Simulation summary

## Hg₂MnF₆ (mercury manganese fluoride) [Pca2₁]
r2SCAN+U+rVV10 results
calculated density: 7.74 g/cm³
energy relative to competing phases: 14 meV per atom
N(E_F): 0.04 per eV per atom

## Al₃NbO₆ (aluminum niobium oxide) [R3̄m]
DFT (r2SCAN) results
calculated density: 4.66 g/cm³
energy relative to competing phases: 319 meV per atom
energy of cohesion: 6.23 eV per atom
N(E_F): 0.17 per eV per atom

## BiSbF [C2/m]
r2SCAN+rVV10 results
calculated density: 7.94 g/cm³
energy relative to competing phases: 43 meV per atom
energy of cohesion: 3.23 eV per atom
N(E_F): 0.11 per eV per atom

## Cu2Sb-type diiron arsenide
OFR2 results
calculated density: 7.93 g/cm³
N(E_F): 0.71 per eV per atom

## Ca₃B₂N₄ [Pm3̄m], without spin polarization
DFT (r2SCAN) results
calculated density: 2.59 g/cm³
energy of cohesion: 5.53 eV per atom
experimental value: Ca3B2N4 (β, cubic, Im-3m): density = 2.511 g/cm³ (calculated from X-ray cell)

## La₂NbO₅ (lanthanum niobium oxide) [C2/m]
DFT (r2SCAN) results
calculated density: 6.01 g/cm³
energy relative to competing phases: 44 meV per atom
N(E_F): 0.12 per eV per atom

## CoNiIr₃In₂ intermetallic [Cm]
DFT (r2SCAN) results
calculated density: 14.72 g/cm³
energy relative to competing phases: 200 meV per atom
energy of cohesion: 5.01 eV per atom
N(E_F): 0.72 per eV per atom

## CsBeVS₃ (cesium beryllium vanadium sulfide) [P2₁/m]
DFT (r2SCAN) results
calculated density: 3.54 g/cm³
energy relative to competing phases: 32 meV per atom
energy of cohesion: 4.31 eV per atom